First-principles data

Compound  System  Method  Remark  Result
reaction H2* → 2 H* on Si-terminated tetragonal MoSi2(112) precovered with 14.5 O per nm²  1.24 nm² cell  r2SCAN+rVV10//rev-vdW-DF2  not checked against measurements; the surface itself rearranges; the layer has a lower arrangement that the search missed; may include a further rebuilding of the surface  reaction energy relative to isolated adsorbed species, without coadsorbate interactions -1.04 eV
reaction ring-C6* → chain-C6* on Si-terminated C54-TiSi2(111)  chain-C6: a chain of bare carbon atoms, ring-C6: a ring of bare carbon atoms  r2SCAN+rVV10//rev-vdW-DF2  not checked against measurements; the surface itself rearranges  reaction energy relative to isolated adsorbed species, without coadsorbate interactions -0.92 eV
amorphous HfO2 with 6.7 OH/nm²  reaction O-H* + HfCp2Me2 → O-Hf(C5H5)Me2* + CpH (HfCp2Me2 = bis(cyclopentadienyl)dimethylhafnium) at a full inhibitor layer of butanethiol (bound by BuSH + OH* → C4H9S* + H2O; 3.3 per nm²), 1.19 nm² cell  ωB97M-V//r2SCAN+rVV10  not checked against measurements; a surface atom is drawn up, over an unknown barrier; one patch of a glass that a learned potential made  ΔE, separated reactants → adsorbed products 1.19 eV
the reaction Ru(dmbd)(CO)3* → Ru(CH3C(CH)C(CH2)CH3)(CO)3* + H* on Ru(10-11)  dmbd: 2,3-dimethylbutadiene  rev-vdW-DF2  this method puts whole depositions too far uphill  reaction energy relative to isolated adsorbed species, without coadsorbate interactions -0.53 eV